Calculated properties

According to ωB97M-V//PBE0-D3(BJ), gaseous ReI (remark: a ground state's spin is unsure) has an energy of the quintet relative to the septet of 2.2 kJ/mol.